First-principles data

| formula | case | method | remark | desorption energy of the gaseous product [eV] |
|---|---|---|---|---|
| a-SiO2 with 4.1 F atoms/nm² | etch step (*O)SiF3 + ClF3(g) → *OClF2 + SiF4(g) (ClF3 breaking the last Si-O back bond; once the site has reacted with 2 HF), initial d(Si-F) = 1.56, 1.57, 1.57 Å and d(Si-O) = 1.60 Å at the reacting Si, 1.60 Å bond broken, cell area 1.45 nm² | HSE06-D3(BJ)//r2SCAN+rVV10 with a ωB97M-V cluster correction | not checked against measurements; a better way to the gas may need less; one patch of a glass that a learned potential made; one site of one small amorphous model; the surface is metastable, as it has a lower form | 0.38 |